DFT results

When rock-salt EuSe (Fm-3m) is calculated with r²SCAN+U, with Eu²⁺ and U = 5 eV, the position of the lowest unoccupied 4f level (r2SCAN+U) is 10.7 eV and the position of the highest occupied 4f level (r2SCAN+U) is 0.4 eV.
We ran r²SCAN+U, with Eu²⁺ and U = 5 eV on Eu2HClF2 (P-3m1) and found that its position of the lowest unoccupied 4f level (r2SCAN+U) is 11.6 eV and its position of the highest occupied 4f level (r2SCAN+U) is 1.0 eV.
We ran r²SCAN+U, with Eu²⁺ and U = 5 eV on Eu8Cl15F (Pm) and found that its position of the lowest unoccupied 4f level (r2SCAN+U) is 12.1 eV and its position of the highest occupied 4f level (r2SCAN+U) is 1.7 eV.
We ran r²SCAN+U, with Eu²⁺ and U = 5 eV on NaLiEu2F6 (R-3) and found that its position of the lowest unoccupied 4f level (r2SCAN+U) is 14.7 eV and its position of the highest occupied 4f level (r2SCAN+U) is 3.8 eV.
We ran r²SCAN+U, with Eu²⁺ and U = 5 eV on EuY2O4 (Fd-3m) and found that its position of the lowest unoccupied 4f level (r2SCAN+U) is 12.9 eV and its position of the highest occupied 4f level (r2SCAN+U) is 2.3 eV.
When EuGaPO4 (P21/m) is calculated with r²SCAN+U, with Eu²⁺ and U = 5 eV, the position of the lowest unoccupied 4f level (r2SCAN+U) is 11.9 eV and the position of the highest occupied 4f level (r2SCAN+U) is 1.2 eV.
When EuAl2H8 (C2/m) is calculated with r²SCAN+U, with Eu²⁺ and U = 5 eV, the position of the lowest unoccupied 4f level (r2SCAN+U) is 11.6 eV and the position of the highest occupied 4f level (r2SCAN+U) is 1.2 eV.
We ran r²SCAN+U, with Eu²⁺ and U = 5 eV on NaEuBO3 (C2/m) and found that its position of the lowest unoccupied 4f level (r2SCAN+U) is 12.4 eV and its position of the highest occupied 4f level (r2SCAN+U) is 1.8 eV.
We ran r²SCAN+U, with Eu²⁺ and U = 5 eV on EuTe (F-43m) and found that its position of the lowest unoccupied 4f level (r2SCAN+U) is 10.3 eV and its position of the highest occupied 4f level (r2SCAN+U) is -0.1 eV.
We ran r²SCAN+U, with Eu²⁺ and U = 5 eV on CaEu4F10 (Immm) and found that its position of the lowest unoccupied 4f level (r2SCAN+U) is 15.4 eV and its position of the highest occupied 4f level (r2SCAN+U) is 4.7 eV.
We ran r²SCAN+U, with Eu²⁺ and U = 5 eV on EuYBeF7 (R3) and found that its position of the lowest unoccupied 4f level (r2SCAN+U) is 14.4 eV and its position of the highest occupied 4f level (r2SCAN+U) is 3.5 eV.
We ran r²SCAN+U, with Eu²⁺ and U = 5 eV on EuPt4Cu (P-6m2) and found that its position of the lowest unoccupied 4f level (r2SCAN+U) is 9.3 eV and its position of the highest occupied 4f level (r2SCAN+U) is -0.8 eV.
We ran r²SCAN+U, with Eu²⁺ and U = 5 eV on LiEuH3 (Pm-3m) and found that its position of the lowest unoccupied 4f level (r2SCAN+U) is 8.7 eV and its position of the highest occupied 4f level (r2SCAN+U) is -1.4 eV.
When KEuPO4 (P21/m) is calculated with r²SCAN+U, with Eu²⁺ and U = 5 eV, the position of the lowest unoccupied 4f level (r2SCAN+U) is 13.1 eV and the position of the highest occupied 4f level (r2SCAN+U) is 2.5 eV.
When Rb2Eu2OTe2 (I4/mmm) is calculated with r²SCAN+U, with Eu²⁺ and U = 5 eV, the position of the lowest unoccupied 4f level (r2SCAN+U) is 10.8 eV and the position of the highest occupied 4f level (r2SCAN+U) is 0.7 eV.
We ran r²SCAN+U, with Eu²⁺ and U = 5 eV on Eu2BN2Br (R-3m) and found that its position of the lowest unoccupied 4f level (r2SCAN+U) is 11.2 eV and its position of the highest occupied 4f level (r2SCAN+U) is 1.0 eV.
When Eu2PCl (R-3m) is calculated with r²SCAN+U, with Eu²⁺ and U = 5 eV, the position of the lowest unoccupied 4f level (r2SCAN+U) is 9.3 eV and the position of the highest occupied 4f level (r2SCAN+U) is -0.8 eV.
When Eu2FeH6 (Fm-3m) is calculated with r²SCAN+U, with Eu²⁺ and U = 5 eV, the position of the lowest unoccupied 4f level (r2SCAN+U) is 10.0 eV and the position of the highest occupied 4f level (r2SCAN+U) is -0.3 eV.
When EuSe2 (I4/mcm) is calculated with r²SCAN+U, with Eu²⁺ and U = 5 eV, the position of the lowest unoccupied 4f level (r2SCAN+U) is 8.9 eV and the position of the highest occupied 4f level (r2SCAN+U) is -1.3 eV.
We ran r²SCAN+U, with Eu²⁺ and U = 5 eV on CaEu2H6 (P-6) and found that its position of the lowest unoccupied 4f level (r2SCAN+U) is 11.3 eV and its position of the highest occupied 4f level (r2SCAN+U) is 1.2 eV.
We ran r²SCAN+U, with Eu²⁺ and U = 5 eV on EuNiCuP2 (I-4m2) and found that its position of the lowest unoccupied 4f level (r2SCAN+U) is 8.7 eV and its position of the highest occupied 4f level (r2SCAN+U) is -1.2 eV.
When Eu2PO3N (C2/m) is calculated with r²SCAN+U, with Eu²⁺ and U = 5 eV, the position of the lowest unoccupied 4f level (r2SCAN+U) is 11.8 eV and the position of the highest occupied 4f level (r2SCAN+U) is 1.2 eV.
We ran r²SCAN+U, with Eu²⁺ and U = 5 eV on EuRhPt (Imma) and found that its position of the lowest unoccupied 4f level (r2SCAN+U) is 8.9 eV and its position of the highest occupied 4f level (r2SCAN+U) is -0.9 eV.
We ran r²SCAN+U, with Eu²⁺ and U = 5 eV on EuBeF4 (I41/a) and found that its position of the lowest unoccupied 4f level (r2SCAN+U) is 15.4 eV and its position of the highest occupied 4f level (r2SCAN+U) is 4.5 eV.